crystal; case; functional; remark; harmonic Gibbs free energy of adsorption at 10 Pa and 200 °C [eV]; harmonic Gibbs free energy of adsorption at 10 Pa and 300 °C [eV]; harmonic Gibbs free energy of adsorption at 10 Pa and 400 °C [eV]
Ir(EtCp)(chd) adsorbed on Ir(211); chd: 1,3-cyclohexadiene; RPBE//rev-vdW-DF2; the same calculation in rev-vdW-DF2 missed its lab check on binding energies; -0.46; -0.14; 0.17
MoO2Br2 adsorbed on Mo(111); -; optB88-vdW//rev-vdW-DF2; the same calculation in rev-vdW-DF2 missed its lab check on binding energies; -4.89; -4.60; -4.31
I2 adsorbate on CoSi₂(111), Si-terminated; -; optB88-vdW//rev-vdW-DF2; "the same calculation in rev-vdW-DF2 missed its lab check on binding energies; some starts fell apart, so it may be short-lived"; 0.03; 0.26; 0.49
CO* on the Ni-terminated δ-Ni₂Si(100) surface (axes b < a < c); -; r²SCAN+rVV10//rev-vdW-DF2; the same calculation in rev-vdW-DF2 missed its lab check on binding energies; -0.87; -0.65; -0.43
MeCpH adsorbed on Ru(0001); MeCpH: 1-methylcyclopentadiene; rev-vdW-DF2; this method missed its lab check on binding energies; -1.02; -0.73; -0.44
CH₄ adsorbate on Ru/Si-terminated RuSi(110) in the CsCl structure; -; r²SCAN+rVV10//rev-vdW-DF2; the same calculation in rev-vdW-DF2 missed its lab check on binding energies; 0.64; 0.80; 0.94
adsorbed MoOBr₄ on the Mo–Si-terminated t-MoSi₂(110) surface (t = tetragonal); -; r²SCAN+rVV10//rev-vdW-DF2; the same calculation in rev-vdW-DF2 missed its lab check on binding energies; -4.38; -4.10; -3.82
cyclo[CH(SiI₃)CHCHCHCH]* on Si-terminated TaSi₂(101̄2); -; rev-vdW-DF2; this method missed its lab check on binding energies; 0.13; 0.46; 0.79